Computed values

| Crystal | Space group | System | Functional | Volume [Å³ per atom] |
|---|---|---|---|---|
| AlIn3As2Sb2 | P3m1, trigonal | - | PBEsol | 29.9 |
| Al3In2N5 | R3m, rhombohedral | +2% biaxial strain in the (0001) plane | PBEsol | 12.8 |